DFT results

BaAu3Si (C2/m), neutral Ba-on-Au antisite (8-fold site), 30-atom cell / rev-vdW-DF2 / density of electronic states g(E) within roughly 0.4 eV on either side of the Fermi level 0.409 states/eV per atom
Ca₄LaY₃Ir₄Zn₄ (C2) / DFT-HSE06 / density of electronic states g(E) within roughly 0.4 eV on either side of the Fermi level 0.511 states/eV per atom / CaLaIrZn–CaYIrZn mixing energy (Amm2 endmembers as reference) 1.196 meV per atom
Ti₃Ta₂Al₂C₃ (R3m) / DFT-HSE06 / density of electronic states g(E) within roughly 0.4 eV on either side of the Fermi level 0.257 states/eV per atom
Sr3ZrFe2O9 (P-3m1) / BEEF-vdW / density of electronic states g(E) within roughly 0.4 eV on either side of the Fermi level 0.275 states/eV per atom / spin polarization P close to the Fermi level -20.34 % / largest local magnetic moment (spin contribution) 2.839 μB